HSE06-D3(BJ)//r2SCAN+rVV10 run on fluorinated m-HfO2(-111) with 18.3 F/nm², reaction Hf* + 4 F* + 4 CH3COOH(g) → Hf vacancy + Hf(CH3COO)4(g) + 4 HF(g) at a top Hf atom (originally bonded to 6 F; already out on the surface, 6.3 Å from its lattice site), after surface restructuring, in a cell of 1.31 nm² (remark: r2SCAN+rVV10 missed its lab check on which materials etch; the surface has many rebuilt forms, and lower ones may exist; the surface is metastable, as it has a lower form) finished: ΔE_rxn per atom removed (overall reaction) = 2.82 eV
rev-vdW-DF2//r2SCAN+rVV10 run on α-AlF3(11-20), reaction Al* + 3 F* + 2 C2H6(g) → Al vacancy + AlF(C2H5)2(g) + 2 HF(g) at a top Al atom (originally bonded to 5 F), 1.39 nm² cell (remark: r2SCAN+rVV10 missed its lab check on which materials etch) finished: ΔE_rxn per atom removed (overall reaction) = 7.33 eV